{"compound": "Rh3Nb", "space_group": "Pm-3m, #221", "method": "GGA-PBE", "theoretical density [g cm⁻³]": 11.33, "⟨d_NN⟩ [Å]": 2.751, "lattice constant a [Å]": 3.890, "⟨d_NN⟩ (Rh site, 12-fold coordination) [Å]": 2.751, "measured": "a = 3.865 Å (L1_2)"}
{"compound": "Al4PAs3", "space_group": "Cm", "system": "on the lattice of Ga4PAs3", "method": "r²SCAN", "remark": "doubtful", "average electron effective mass [m_e]": 0.32}